DFT results

compound  system  functional  remark  log10 of the rate constant of crossing the barrier in s⁻¹ (from the adsorbed state, 300 °C)  log10 of the rate constant of crossing the barrier in s⁻¹ (from the adsorbed state, 400 °C)
OH-terminated α-cristobalite SiO2(101) with 4.9 OH nm⁻² as single silanols  reaction O-GaMe2* + AcOH → O-GaMe(OAc)* + CH4 (co-reactant's ligand exchange; following O-H* + GaMe3 → O-GaMe2* + CH4; the grafted Ga is bonded to one O and one OH of the surface), 1.63 nm² cell  transition-state theory on RPBE//r²SCAN+rVV10  r2SCAN+rVV10 missed its lab check on barriers  6.4  7.3